W3Ge2Si4 (C2/m), (010) surface, 9.2 Å film
functional: r2SCAN
density of states within about 0.2 eV of the Fermi level: 0.464 states/eV per atom